- Ge4Si9Sn (#160), neutral vacant Si site (Va_Si) (site 3 of 9), simulation box of 42 atoms: HSE (remark: doubtful: a label or description may not fit the structure that was computed) electronic density of states near the Fermi level (within about 0.4 eV) 0.119 states/eV per atom
- InGa6As7 (indium gallium arsenide) (#119), Ge dopant on an As site (Ge_As) (site 4 of 4), sublattice concentration 1/35: HSE (remark: doubtful: it includes the strain energy of another functional's geometry) substitution energy E_sub 1.68 eV
- ordered Mg0.25Hg0.5Zn0.25S (#160): HISS calculated band gap 1.98 eV
- Fe12B5Si (Immm), neutral Fe vacancy (14-fold site), 36-atom cell, from the pure elements: HSE (remark: doubtful: it includes the strain energy of another functional's geometry) defect formation energy 1.53 eV